{"compound": "monoclinic InAlGa₂S₆", "space_group": "Cm", "method": "HSE06", "formation energy [eV/atom]": -0.82}
{"compound": "hexagonal MgSc₄C₂S", "space_group": "P6̄m2", "method": "vdW-DF-cx", "remark": "doubtful: it includes the strain energy of another functional's geometry", "formation energy [eV/atom]": -0.95}
{"compound": "cubic ZrNi₄Au", "space_group": "F4̄3m", "method": "HSE06", "formation energy [eV/atom]": -0.36}
{"compound": "TlPbTeI", "space_group": "R3m", "method": "PET-OMAD-S (machine-learned potential)", "formation energy [eV/atom]": -0.51}
{"compound": "orthorhombic ZrS", "space_group": "Cmcm", "method": "optB86b-vdW", "formation energy [eV/atom]": -1.79}
{"compound": "SrSnS2", "space_group": "Pm", "method": "PBEsol", "formation energy [eV/atom]": -1.35}
{"compound": "trigonal Al₃PAsSb", "space_group": "P3m1", "method": "N12", "formation energy [eV/atom]": -0.22}
{"compound": "hexagonal RuRh", "space_group": "P6̄m2", "method": "r2SCAN", "formation energy [eV/atom]": 0.03}
{"compound": "hexagonal HfNiGe", "space_group": "P6₃mc", "method": "LDA", "formation energy [eV/atom]": -0.82}
{"compound": "cubic Ca₃ZnO", "space_group": "Pm3̄m", "method": "PBEsol", "formation energy [eV/atom]": -1.25}
{"compound": "monoclinic Ca₃Sn₂PbS₆", "space_group": "C2/m", "method": "r2SCAN", "formation energy [eV/atom]": -1.49}
{"compound": "hexagonal Zr₃Ir₂PdAl₃", "space_group": "P6̄2m", "method": "SevenNet-l3i5 (machine-learned potential)", "formation energy [eV/atom]": -0.90}
{"compound": "tetragonal LaRu₂Zn₂C", "space_group": "P4/mmm", "method": "r2SCAN+SOC", "formation energy [eV/atom]": -0.35}
{"compound": "rhombohedral SrIrCuZn", "space_group": "R3m", "method": "mBEEF", "remark": "doubtful: it includes the strain energy of another functional's geometry", "formation energy [eV/atom]": -0.22}
{"compound": "tetragonal ordered Sr₀.₅Ca₀.₅O", "space_group": "P4/mmm", "method": "MACE-MPA-0 (machine-learned potential)", "formation energy [eV/atom]": -2.93}
{"compound": "tetragonal Cd₄SeSPo₂", "space_group": "I4̄", "method": "BLYP+SOC", "remark": "doubtful: it includes the strain energy of another functional's geometry", "formation energy [eV/atom]": -0.43}
{"compound": "tetragonal CaAl₃Au₄", "space_group": "P4/mmm", "method": "r2SCAN+D3(BJ)+SOC", "remark": "doubtful: it includes the strain energy of another functional's geometry", "formation energy [eV/atom]": -0.43}
{"compound": "orthorhombic La₂S₂Te", "space_group": "Immm", "method": "revTPSS", "remark": "doubtful: it includes the strain energy of another functional's geometry", "formation energy [eV/atom]": -2.00}
{"compound": "orthorhombic Ti₃SnO₈", "space_group": "C222", "method": "RPA@r2SCAN", "formation energy [eV/atom]": -2.83}
{"compound": "rhombohedral K₂Rb₂SeTe", "space_group": "R3m", "method": "r2SCAN", "formation energy [eV/atom]": -1.23}
{"compound": "cubic ZrIrAuIn", "space_group": "F4̄3m", "method": "MACE-MPA-0 (machine-learned potential)", "formation energy [eV/atom]": -0.43}
{"compound": "tetragonal PdCu₂Ga", "space_group": "P4/mmm", "method": "r2SCAN-L", "formation energy [eV/atom]": -0.26}
{"compound": "monoclinic K₂HfF₄Br₂", "space_group": "C2/m", "method": "r2SCAN+SOC", "formation energy [eV/atom]": -3.11}
{"compound": "tetragonal Sr₃Sc₂Cu₂O₅Se₂", "space_group": "I4/mmm", "method": "vdW-DF-C09", "remark": "doubtful: it includes the strain energy of another functional's geometry", "formation energy [eV/atom]": -2.67}
{"compound": "monoclinic RuBiSe", "space_group": "P2₁/c", "method": "PET-OMAD-S (machine-learned potential)", "formation energy [eV/atom]": -0.28}
{"compound": "cubic LiTaOsGe", "space_group": "F4̄3m", "method": "RPA@r2SCAN", "formation energy [eV/atom]": -0.36}
{"compound": "RbVCl3", "space_group": "P63/mmc", "method": "PBEsol", "remark": "not the ground state", "formation energy [eV/atom]": -1.56}
{"compound": "monoclinic BaSr₂CaTe₄", "space_group": "P2/m", "method": "rSCAN", "remark": "doubtful: it includes the strain energy of another functional's geometry", "formation energy [eV/atom]": -1.98}
{"compound": "tetragonal Zr₂TiAg", "space_group": "P4₂/mmc", "method": "HSE06", "remark": "doubtful: it includes the strain energy of another functional's geometry", "formation energy [eV/atom]": 0.09}
{"compound": "monoclinic CaOBr", "space_group": "C2/m", "method": "LDA", "remark": "doubtful: it includes the strain energy of another functional's geometry", "formation energy [eV/atom]": -2.29}
{"compound": "orthorhombic CsSrI₃", "space_group": "Cmcm", "method": "HSE06", "formation energy [eV/atom]": -1.92}
{"compound": "monoclinic ordered Zn₀.₇₅Hg₀.₂₅Se", "space_group": "Cm", "method": "r2SCAN", "formation energy [eV/atom]": -0.67}